DFT results

| crystal | space group | system | method | result | experiment |
|---|---|---|---|---|---|
| Pt2NiAl | P4/mmm, no. 123 | - | HSE06 | lowest optical-branch frequency at the BZ center (negative for an imaginary mode) 89.78 cm^-1 | - |
| BaPt3Ag2 | P6/mmm, no. 191 | - | PBEsol | lowest optical-branch frequency at the BZ center (negative for an imaginary mode) 33.66 cm^-1 | - |
| CsLaS2O8 | P-3m1 | - | r2SCAN | lowest optical-branch frequency at the BZ center (negative for an imaginary mode) -45.87 cm^-1; average electronic part of the relative permittivity 2.333; long-wavelength index of refraction (isotropic average) 1.527; Δn (ne − no) -0.020 | - |
| CaWO4 | I41/a | +0.75% biaxial strain in the (001) plane | r2SCAN | lowest optical-branch frequency at the BZ center (negative for an imaginary mode) 87.73 cm^-1; average electronic part of the relative permittivity 3.583; long-wavelength index of refraction (isotropic average) 1.893; Δn (ne − no) 0.009 | unstrained CaWO4 (scheelite, I41/a): electronic permittivity 3.65 (in the basal plane), refractive index 1.918 (at 589 nm), size of the birefringence 0.016 (single crystal, at 589 nm) |